First-principles data

Q: What does DFT-HSE06 give for Fe2P-type barium diiodide?
A: The theoretical bandgap energy is 3.98 eV.

Q: What does DFT (LDA) give for the lead hafnium tin oxide Pb2HfSnO6 in R3?
A: The theoretical bandgap energy is 2.96 eV.